First-principles data

hydroxylated (101) face of α-cristobalite SiO2 with 4.9 OH nm⁻² present as single silanols, band of the C-H stretch of CH bonded to two C and Mg (5 modes per cell) at the reacting site after the step O-SiMe3* + MgCp2 → O-Mg(C5H5)* + Si(C5H5)Me3 (earlier: SiMe3(NMe2) binds at O-H and loses NMe2 as HNMe2), 1.6 nm² supercell by rev-vdW-DF2 (remark: the product may have lower forms) → mean length of the stretching bonds 1.090 Å